Computed values

PBEsol run on CaPtAuAl2 in Fmm2 finished: V/N = 19.2 Å3/atom
M05 run on reznitskyite (CaMgVO4F), Sr_Ca, 1 in 4 finished: calculated largest energy gap near the Fermi level = 6.462 eV, calculated energy gap between occupied and unoccupied states = 6.462 eV
PBEsol run on Tl5Se2I in I4/mcm, V_Tl⁰ (6-fold site), 32-atom cell, from the pure elements finished: defect formation enthalpy ΔHf = 0.71 eV
r2SCAN run on CuSbTe in P213, I substituting for Te, 1 in 8 finished: substitution energy E_sub = 0.37 eV
HSEsol run on CaNiIn2 (001) surface in Cmcm, 7.5 Å film (remark: doubtful: it includes the strain energy of another functional's geometry) finished: surface energy γ = 1.26 J/m²
r2SCAN run on ZnS in Cm, Ge substituting for S (site 4 of 5), 1 in 20 finished: a = 6.582 Å, unit-cell parameter b = 3.800 Å, lattice parameter c = 15.93 Å, average nearest-neighbor distance at the 4-coordinate dopant site = 2.436 Å, relative change in volume per atom = 0.792 %
SG4 run on NiBi4 (100) surface in P4/nbm, 9.7 Å film (remark: doubtful: it includes the strain energy of another functional's geometry) finished: surface energy γ = 0.53 J/m²
rev-vdW-DF2 run on As4Te3 in C2/m finished: density of states N(E) averaged over approximately EF ± 0.4 eV = 0.199 states/eV per atom
optPBE-vdW run on LaInO in P4/nmm, In_La⁰, 24-atom cell, from the pure elements (remark: doubtful: it includes the strain energy of another functional's geometry) finished: defect formation enthalpy ΔHf = 4.24 eV
r2SCAN run on SrRhBi (010) surface in P2_1/m, 11.3 Å film finished: mean distance to the closest neighbouring atom = 2.775 Å, film thickness (nucleus to nucleus) = 9.153 Å, shortest interatomic distance = 2.642 Å
r2SCAN run on Ti8Ir2Ga in C2/m, (110) surface, 4.1 Å film finished: mean distance to the closest neighbouring atom = 2.495 Å, film thickness (nucleus to nucleus) = 3.469 Å, shortest interatomic distance = 2.397 Å
HSE06 run on ordered ZnS0.6Se0.4 in Imm2 finished: calculated direct band gap = 2.878 eV
r2SCAN run on Ba4PdP2 in I-42d, Ir substituting for Pd, 1 in 4 finished: a = 9.751 Å, lattice parameter c = 9.765 Å, average nearest-neighbor distance at the 8-coordinate dopant site = 3.316 Å, relative change in volume per atom = -1.274 %
PET-OMat-S (machine-learned potential) run on Pb3Sn2STe4 in R3m finished: formation energy = -0.38 eV/atom
PBEsol run on ordered LaTa0.5Nb0.5O4 in C2 (remark: doubtful) finished: orientationally averaged effective hole mass (harmonic average) = 2.100 m₀
r2SCAN run on Ag2ZnSnS4 in I-42m, Pd substituting for Sn, 1 in 4 (remark: doubtful) finished: net spin magnetization integrated over the cell = 0.442 μB, largest atomic spin magnetic moment = 0.037 μB